Calculated properties

When the reaction Al(CH3)I* → AlI* + CH3* on Mo(110) is calculated with harmonic transition-state theory on optB88-vdW//rev-vdW-DF2 (remark: the same calculation in rev-vdW-DF2 missed its lab check on barriers; no saddle, as the path falls straight to the products), the log₁₀(k_−1/s⁻¹), reverse step, per site with θ = 1 for each reacting adsorbate, T = 300 °C is 3.9.
When CO2(ads) → CO(ads) + O(ads) on tetragonal MoSi2(112) (Si termination, O precoverage 12.1 nm⁻²) (A = 1.24 nm²) is calculated with harmonic transition-state theory on optB88-vdW//rev-vdW-DF2 (remark: the same calculation in rev-vdW-DF2 missed its lab check on clean surfaces' barriers; the surface itself rearranges; the layer rearranges into a higher form than its reference, and a lower one may exist; the layer has a lower arrangement that the search missed; the barrier may be too high, as the path starts above the reactants' lowest state; may include a further rebuilding of the surface), the log₁₀(k_−1/s⁻¹), reverse step, per site with θ = 1 for each reacting adsorbate, T = 300 °C is 4.7.
When the reaction Ru(C2H5)Cp(CO)2* → Ru(cyclo[CCHCHCHCH])(C2H5)(CO)2* + H* on Ru(10-11) is calculated with harmonic transition-state theory on r2SCAN+rVV10//rev-vdW-DF2 (remark: the same calculation in rev-vdW-DF2 missed its lab check on barriers; a ligand is bound by another atom than usual; a pose with a barely broken bond is lower), the log₁₀(k_−1/s⁻¹), reverse step, per site with θ = 1 for each reacting adsorbate, T = 300 °C is -4.6.
We ran harmonic transition-state theory on RPBE//rev-vdW-DF2 on the surface reaction SiHI2(ads) → SiHI(ads) + I(ads) on C49-TiSi2(021) with Si termination (lattice parameters a < c < b) (remark: the saddle has no imaginary mode on a rigid slab; the surface itself rearranges) and found that its log₁₀(k_−1/s⁻¹), reverse step, per site with θ = 1 for each reacting adsorbate, T = 300 °C is 3.6.